First-principles data

crystal & symmetry & system & theory & remark & substitutional energy [eV] \\
\hline
Ti2AlC MAX phase & P63/mmc & O substituting for C, 1 in 8 & vdW-DF2 & doubtful: it includes the strain energy of another functional's geometry & -3.59 \\
Ba2 Ir3 O9 & I23 & F$_\text{O}$ center (site 1 of 2), 1 in 18 & BLYP & doubtful: it includes the strain energy of another functional's geometry & -1.25 \\
K2Cu3Ge5O14 & P-1 & Ga substituting for Ge (site 3 of 3), 1 in 5 & PBEsol & - & 0.16 \\
Hg3SSe2 & Cc & In substituting for Hg (site 3 of 3), 1 in 18 & SG4 & doubtful: it includes the strain energy of another functional's geometry & -0.40 \\